crystal, symmetry, case, lab value, functional, result
rhombohedral RbLaO2, R3m, -, -, PET-MAD-S 1.6 (machine-learned potential), min. optical phonon freq. at Γ (imag. as negative) 47.03 cm^-1
orthorhombic CaBi2S4, Cmcm, -, -, PET-OMat-S (machine-learned potential), min. optical phonon freq. at Γ (imag. as negative) -63.81 cm^-1
rhombohedral barium bismuthate, R3, -, BaBiO3 (C2/m): electronic permittivity = 5.7, DFT (PBEsol), min. optical phonon freq. at Γ (imag. as negative) 89.64 cm^-1; ε_∞ (isotropic average) 5.313; directionally averaged long-wavelength refractive index 2.305; birefringence n_∥ − n_⊥ relative to the optic axis -0.307
InAl3AsSb3, Cm, +2% biaxial strain in the (001) plane, -, r2SCAN meta-GGA, min. optical phonon freq. at Γ (imag. as negative) 45.23 cm^-1